Compound; Space group; Functional; Nearest-neighbour Ru–Si distance [Å]; Nearest-neighbour Ru–Sn distance [Å]
ruthenium tin silicide (Ru2SnSi); P4/mmm, #123; r2SCAN meta-GGA; 2.54; 2.79